Calculated properties

## Sr4BiPO (I4mm), (100) surface, ending in Sr4BiPO over Sr4BiPO, from the bulk band edges
r2SCAN+rVV10 results
ionization potential: 3.5 eV

## La3YO6(110) surface (Ia-3), terminated by LaO2 over Y2O2, from the bulk band edges
HSE06 hybrid DFT results
ionization potential: 5.4 eV

## Nd3Au3Bi4(100) surface (I-43d), terminated by 2 Bi over Nd2Au2, from the bulk band edges
r2SCAN+rVV10 results
remark: 4f levels left out
ionization potential: 4.5 eV

## BaPt2S3(100) surface (P4_12_12), terminated by Pt over S, from the bulk band edges
HSE06 hybrid DFT results
ionization potential: 4.9 eV

## δ-GeS2 (I41/acd), (110) surface, ending in S over Ge, from the bulk band edges
r2SCAN+rVV10 results
ionization potential: 6.5 eV

## Fe2Se3S(001) surface (Pm), terminated by Se over Fe and Se, from the bulk band edges
HSE06 hybrid DFT results
ionization potential: 5.3 eV

## AgZn2AlTe4(001) surface (I-42m), terminated by a half-occupied layer of Zn over 2 Te, from the bulk band edges
r2SCAN+rVV10 results
ionization potential: 5.2 eV

## beta-ZnP2O6(100) surface, terminated by O over O, a half-occupied layer of O and P, from the bulk band edges
r2SCAN meta-GGA results
ionization potential: 10.7 eV